| Formula | Space group | Case | Theory | Remark | Result |
|---|---|---|---|---|---|
| Cu | Fm-3m | cleavage through a sheet of Si on Cu sites in the (111) plane, 4.52 Si per nm² or 1 per 4 primitive cells of the plane, neutral cell, cut between atomic planes 2.06 Å apart | r2SCAN+rVV10 on r2SCAN geometries | not checked against measurements | change in the work of rigid separation from the pure host value, per silicon atom -0.50 eV; rigid-block cohesive strength estimated at the separation of maximum traction in r2SCAN 22.5 GPa; relative change in maximum cleavage stress with respect to the pristine crystal, estimated at the separation where the r²SCAN traction peaks -6.5 % |
| cobalt | P6₃/mmc, #194 | cleavage fracture on a (0001) plane decorated with Si_Co substitutional defects, 1 Si per 4 primitive in-plane unit cells (planar density 4.78 × 10¹⁴ cm⁻²), electrically neutral cell, fracture plane between layers initially 1.98 Å apart | PBEsol | not checked against measurements | change in the work of rigid separation from the pure host value, per silicon atom -0.54 eV; ideal cleavage strength (rigid separation) 34.5 GPa; relative change in cohesive strength (peak traction) vs. the pure crystal -4.9 % |
| platinum | Fm3̄m, #225 | cleavage fracture on a (111) plane decorated with Si_Pt substitutional defects, 1 Si per 4 primitive in-plane unit cells (planar density 3.72 × 10¹⁴ cm⁻²), electrically neutral cell, fracture plane between layers initially 2.27 Å apart | PBEsol on rescaled r2SCAN geometries | not checked against measurements | change in the work of rigid separation from the pure host value, per silicon atom 0.19 eV; rigid-block cohesive strength estimated at the separation of maximum traction in r2SCAN 30.8 GPa; relative change in maximum cleavage stress with respect to the pristine crystal, estimated at the separation where the r²SCAN traction peaks 0.3 % |